First-principles data

Calculations on the gas-phase dissociative ionization e⁻ + Hf(OMe)4(PH3) → Hf(OMe)4 + PH3⁺ + 2 e⁻ with ωB97M-V//ωB97X-D3(BJ) (remark: not checked against measurements) yield a thermochemical threshold energy at 0 K of 9.93 eV.
Calculations on a Ga atom (neighbours O at 1.85, 1.88, 1.90 and 2.28 Å; nearest metal Ga at 2.91 Å; 4.4 Å from the defect) with the most spin in its sphere at an O vacancy holding one H (charge 0; as H on metal; the missing O was bonded to 3 Ga; nearest metals Ga at 1.8 Å, Ga at 1.9 Å, Ga at 2.3 Å, Ga at 2.9 Å and Ga at 3.3 Å) in amorphous Ga-Zn mixed oxide with a molar Ga-to-Zn ratio of 5:1 with r²SCAN (remark: a learned potential made the glass; this form is never the stable one in HSE06) yield a net s spin on the atom (in its PAW sphere) of 0.084 electrons, a net p spin on the atom (in its PAW sphere) of 0.093 electrons and a net d spin on the atom (in its PAW sphere) of 0.014 electrons.
With ωB97M-V/SMD//B3LYP-D4, we obtain for Si-H bond cleavage in Si(GeH3)2F-H (SiGe cluster model) by aqueous HF2⁻ (3 further explicit waters, etchant at 1 mol/L, associative path) (remark: this method missed its lab check; no saddle was found, so a constrained structure stands in for it) a Gibbs energy of the first transition state relative to the separated reactants (Si-F forms and H transfer, 25 °C) of 26.6 kJ/mol.
With RPBE + transition-state theory with r²SCAN vibrations, we obtain for Al2Ti (Cmmm) (stoichiometric crystal, with the a axis shorter than b) (remark: the same calculation in r2SCAN missed its lab check on diffusion in compounds; a lower path may exist) a Arrhenius activation energy at 300 °C of the net-transport (not tracer) diffusivity of Ti (along c) of 3.79 eV, a log10 of the net-transport (not tracer) diffusivity of Ti in cm²/s at 100 °C (along c) of -51.4, a log10 of the net-transport (not tracer) diffusivity of Ti in cm²/s at 300 °C (along c) of -33.5 and a log10 of the net-transport (not tracer) diffusivity of Ti in cm²/s at 400 °C (along c) of -28.6.